When the reaction [C6H5N]H* + Hf(NMe2)4 → [C6H5N]Hf(NMe2)3* + HNMe2 (Hf(NMe2)4 = tetrakis(dimethylamido)hafnium) at a full inhibitor layer of aniline (bound by aniline + OH* → C6H6N* + H2O; 4.6 per nm²), less one molecule per cell, on hydroxylated monoclinic HfO2(-111), with 2.3 terminal OH and 2.3 bridging OH per nm² (1.31 nm² cell, gas at 10 Pa) is calculated with transition-state theory on rev-vdW-DF2//r2SCAN+rVV10 (remark: not checked against measurements; from a constrained structure, not a true saddle; the final products' energy is unknown; with estimated vibrations), the common logarithm of the net per-site reaction rate in s⁻¹ at 150 °C, competition from other reactions ignored is -52.5, the common logarithm of the net per-site reaction rate in s⁻¹ at 250 °C, competition from other reactions ignored is -44.1 and the common logarithm of the net per-site reaction rate in s⁻¹ at 350 °C, competition from other reactions ignored is -38.4.

We ran transition-state theory on rev-vdW-DF2//r2SCAN+rVV10 on the reaction [C6H5N]H* + Ru(EtCp)2 → [C6H5N]Ru(EtCp)* + EtCpH (Ru(EtCp)2 = bis(ethylcyclopentadienyl)ruthenium) at a full inhibitor layer of aniline (bound by aniline → C6H6N* + H*; 1.4 per nm²), less one molecule per cell, on amorphous SiO2 dried to 1.4 free OH per nm², with strained Si atoms exposed (1.45 nm² surface unit cell, gas-phase pressure of 10 Pa) (remark: not checked against measurements; crowded by its periodic images; one patch of a glass that a learned potential made; the slab has a lower form; with estimated vibrations) and found that its common logarithm of the net per-site reaction rate in s⁻¹ at 150 °C, competition from other reactions ignored is -25.9, its common logarithm of the net per-site reaction rate in s⁻¹ at 250 °C, competition from other reactions ignored is -21.6 and its common logarithm of the net per-site reaction rate in s⁻¹ at 350 °C, competition from other reactions ignored is -18.6.

When the reaction Ru(tmm)(CO)3 → Ru(tmm)(CO)2* + CO (Ru(tmm)(CO)3 = tricarbonyl(trimethylenemethane)ruthenium) at a full inhibitor layer of 3-hexyne (bound by hexyne + H* → C6H11*; 3.1 per nm²), less one molecule per cell, on TiN(111) surface with a full O monolayer at bulk-continuation N sites, one in three O present as O-H (1.62 nm² surface unit cell, gas-phase pressure of 10 Pa) is calculated with transition-state theory on r2SCAN+rVV10 (remark: not checked against measurements; a spectator ligand has slipped on or left its metal; from a constrained structure, not a true saddle; the true top may be higher; with estimated vibrations), the common logarithm of the net per-site reaction rate in s⁻¹ at 150 °C, competition from other reactions ignored is -30.9, the common logarithm of the net per-site reaction rate in s⁻¹ at 250 °C, competition from other reactions ignored is -24.9 and the common logarithm of the net per-site reaction rate in s⁻¹ at 350 °C, competition from other reactions ignored is -20.9.

When MoO2Cl2 adsorbed on a full inhibitor layer of acetic acid (bound by AcOH → C2H3O2* + ½ H2; 6.7 per nm²), less one molecule per cell, on bare Cu(111) (1.48 nm² cell, gas at 10 Pa) is calculated with transition-state theory on optB88-vdW//r2SCAN+rVV10 (remark: not checked against measurements; a small barrier may precede the bound state; the inhibitors move aside, over an unknown barrier; with estimated vibrations), the log10 of the equilibrium site occupancy (fraction of sites) by the intact molecule at 400 °C, neglecting reactions is -5.0.

We ran transition-state theory on rev-vdW-DF2//r2SCAN+rVV10 on the reaction Ru(EtCp)2 → C14H17Ru* + H* (by C-H scission; Ru(EtCp)2 = bis(ethylcyclopentadienyl)ruthenium) on clean Ru(10-10) (0.92 nm² surface unit cell, gas-phase pressure of 10 Pa) (remark: this method missed its lab check on sticking probabilities; crowded by its periodic images; its electronic state is in doubt; r2SCAN+rVV10's magnetism here may be an artefact; the adsorbed molecule has a nearly broken bond) and found that its k_B T² d ln k/dT for the reaction from the adsorbed state at 250 °C is 0.21 eV and its lg(k/s⁻¹) for the reaction starting from the adsorbed state, 250 °C is 11.2.